Li2TiMoO6 (R3); PET-MAD-S 1.6+D3(BJ) (machine-learned potential); bulk modulus 109 GPa
fcc cobalt, (111) slab, 18.3 Å thin film; DFT (PBEsol); density of states within about 0.2 eV of the Fermi level 1.076 states/eV per atom; spin polarisation near the Fermi level -71.52 %; largest spin moment on one atom 1.817 μB
MoSiC2 (P3m1, no. 156); rSCAN; density of states within about 0.4 eV of the Fermi level 0.385 states/eV per atom
wurtzite gallium(III) phosphide, (10-10) slab, 6.6 Å thin film; PBE+D3 (remark: doubtful: it includes the strain energy of another functional's geometry); surface energy 0.86 J/m2 [experiment: GaP (F-43m): surface energy = 2 J/m² (single crystal, (111) face, indentation bend fracture)]
AgO4I (I-42m, no. 121), S substituting for I, 1-in-4 replacement; r2SCAN+D3(BJ) (remark: doubtful); substitution energy -4.55 eV
ZrOSe (P4/nmm, no. 129), (100) slab, 5.5 Å thin film; r2SCAN meta-GGA; mean distance to the nearest neighbour 2.321 Å; distance between the film's outermost nuclei 4.904 Å; shortest distance between two atoms 2.027 Å
Al3Ru2 (I4/mmm, no. 139); DFT (PBE); lattice constant a 3.101 Å; lattice constant c 14.34 Å
Si2SnGe (Cm, no. 8); DFT (PBE) (remark: doubtful: it includes the strain energy of another functional's geometry); formation energy 0.12 eV/atom
CuAl2 (P-3m1, no. 164), (0001) slab, 12.4 Å thin film; DFT-LDA; work function 4.41 eV
AlIn3P2As2 (Fmm2); DFT (PBEsol); electron effective mass 0.05 m_e
VY2PO8 (I-4m2, no. 119); r2SCAN meta-GGA; electron effective mass 1.87 m_e
Au3La, (0001)-cut slab, thickness ~7 Å, Ag replacing the outermost La atoms; DFT (PBEsol); density of states within about 0.2 eV of the Fermi level 0.328 states/eV per atom